| Crystal | System | Functional | Remark | Reaction energy to the adsorbed products, relative to the separated reactants [eV] | E(separated products) − E(separated reactants) [eV] |
|---|---|---|---|---|---|
| amorphous HfO2 with 6.7 OH/nm² | reaction [C2H5O]* + Hf(MeCp)2Me(OMe) → Me* + [C2H5O]Hf(MeCp)2(OMe) (Hf(MeCp)2Me(OMe) = methoxo(methyl)bis(methylcyclopentadienyl)hafnium) at a full inhibitor layer of ethanol (bound by EtOH + OH* → C2H5O* + H2O; 5.9 per nm²), 1.19 nm² periodic slab model | optB88-vdW//r²SCAN+rVV10 | not checked against measurements; one patch of a glass that a learned potential made | -0.21 | 0.64 |